Al6AsSb5 (P3m1)
functional: DFT-LDA
mh* (harmonic average over directions): 0.186 m0

Ba₃CaS₄ (Cmmm)
functional: GLLB-SC
remark: doubtful
mh* (harmonic average over directions): 0.662 m0

CsLuO₂ (P6₃/mmc)
functional: WC
mh* (harmonic average over directions): 1.139 m0

Ge₃Si (P4̄m2), under an applied pressure of 8 GPa
functional: DFT (PBEsol)
remark: doubtful: the gap is so narrow that the bands may be inverted
mh* (harmonic average over directions): 0.130 m0

CsRbKAt₃ (C2/m)
functional: DFT (PBEsol)
mh* (harmonic average over directions): 0.875 m0
arithmetic mean of the Voigt and Reuss shear moduli: 4.53 GPa
isotropic Young's modulus in the Voigt–Reuss–Hill (VRH) scheme: 11.80 GPa
maximum zone-centre phonon frequency ω_max of the modelled cell: 104.5 1/cm
alloy formation enthalpy from the P3̄m1 parent compounds CsK₂At₃ and CsRb₂At₃: 1.591 meV atom⁻¹
Voigt-Reuss-Hill Poisson ratio ν_VRH: 0.301

Ca₃AlGa₂Si₂TaO₁₄ (C2)
functional: BEEF-vdW
remark: doubtful
mh* (harmonic average over directions): 3.756 m0

HBiS₂ (C2/m)
functional: rVV10
mh* (harmonic average over directions): 0.307 m0
maximum zone-centre phonon frequency ω_max of the modelled cell: 2509 1/cm

K₃Ag₃Sb₂ (R3̄m)
functional: DFT (PBEsol)
remark: doubtful
mh* (harmonic average over directions): 0.534 m0

Ca2MnTeO6 (Fm-3m)
functional: r2SCAN meta-GGA
remark: not the ground state; doubtful
mh* (harmonic average over directions): 0.774 m0

LuTiNO₂ (I2₁2₁2₁)
functional: DFT (PBEsol)
mh* (harmonic average over directions): 0.831 m0

Ca₅Se₄Te (I4/m)
functional: DFT (PBEsol)
mh* (harmonic average over directions): 0.367 m0
arithmetic mean of the Voigt and Reuss shear moduli: 32.28 GPa
isotropic Young's modulus in the Voigt–Reuss–Hill (VRH) scheme: 79.42 GPa
elastic stiffness coefficient c11: 104.1 GPa
elastic stiffness coefficient c12: 26.05 GPa

Zn₃CdAl₂P₂N₈ (P1)
functional: DFT (PBEsol)
mh* (harmonic average over directions): 1.108 m0
arithmetic mean of the Voigt and Reuss shear moduli: 94.99 GPa
isotropic Young's modulus in the Voigt–Reuss–Hill (VRH) scheme: 244.0 GPa
Voigt-Reuss-Hill Poisson ratio ν_VRH: 0.284
longitudinal wave velocity of the polycrystalline aggregate: 7.807 km/s

ZrPbO₄ (I4₁md)
functional: DFT (PBEsol)
mh* (harmonic average over directions): 1.860 m0
arithmetic mean of the Voigt and Reuss shear moduli: 66.73 GPa
isotropic Young's modulus in the Voigt–Reuss–Hill (VRH) scheme: 177.1 GPa
elastic stiffness coefficient c11: 334.1 GPa
elastic stiffness coefficient c12: 9.10 GPa

LuAlBr₅Cl (P1)
functional: r2SCAN+D3(BJ)
remark: doubtful
mh* (harmonic average over directions): 1.612 m0

Cs₂MgIBr₃ (Immm)
functional: vdW-DF-C09
mh* (harmonic average over directions): 0.991 m0
alloy formation enthalpy from the I4/mmm parent compounds Cs₂MgBr₄ and Cs₂MgI₄: 35.32 meV atom⁻¹

Th₄N₄BrCl₃ (I4mm)
functional: DFT (PBEsol)
mh* (harmonic average over directions): 1.089 m0
arithmetic mean of the Voigt and Reuss shear moduli: 44.84 GPa
isotropic Young's modulus in the Voigt–Reuss–Hill (VRH) scheme: 114.7 GPa
maximum zone-centre phonon frequency ω_max of the modelled cell: 659.1 1/cm
alloy formation enthalpy from the P4/nmm parent compounds ThNCl and ThNBr: 5.695 meV atom⁻¹
Voigt-Reuss-Hill Poisson ratio ν_VRH: 0.280

CuPF₆ (Fm3̄m)
functional: optB88-vdW
remark: doubtful
mh* (harmonic average over directions): 6.022 m0

IrInS (Pmn2₁)
functional: DFT (PBEsol)
mh* (harmonic average over directions): 0.578 m0
arithmetic mean of the Voigt and Reuss shear moduli: 71.14 GPa
isotropic Young's modulus in the Voigt–Reuss–Hill (VRH) scheme: 181.0 GPa
Voigt-Reuss-Hill Poisson ratio ν_VRH: 0.272
longitudinal wave velocity of the polycrystalline aggregate: 4.674 km/s

Fr2AgAsCl6 (Fm-3m)
functional: r2SCAN meta-GGA
mh* (harmonic average over directions): 0.428 m0

Al₄AsSb₃ (R3m)
functional: DFT (PBEsol)
mh* (harmonic average over directions): 0.184 m0
arithmetic mean of the Voigt and Reuss shear moduli: 30.61 GPa
isotropic Young's modulus in the Voigt–Reuss–Hill (VRH) scheme: 77.86 GPa
elastic stiffness coefficient c11: 102.2 GPa
elastic stiffness coefficient c12: 35.80 GPa

ScAuO₂ (P6₃/mmc), (0001) plane strained biaxially by -1%
functional: DFT (PBEsol)
mh* (harmonic average over directions): 0.573 m0
energy relative to the unstrained structure: 2.004 meV atom⁻¹
avg. in-plane stress (+ = tension): -2.227 GPa

Li₄MgZn₃As₄ (P4̄3m)
functional: PBEsol+D3(BJ)
mh* (harmonic average over directions): 0.146 m0

Rb2LiTeH (P4/mmm)
functional: DFT (PBEsol)
mh* (harmonic average over directions): 0.548 m0
arithmetic mean of the Voigt and Reuss shear moduli: 8.37 GPa
isotropic Young's modulus in the Voigt–Reuss–Hill (VRH) scheme: 21.81 GPa
elastic stiffness coefficient c11: 41.44 GPa
elastic stiffness coefficient c12: -1.85 GPa

MgAs₂O₆ (P3̄1m)
functional: EV93
remark: doubtful
mh* (harmonic average over directions): 2.918 m0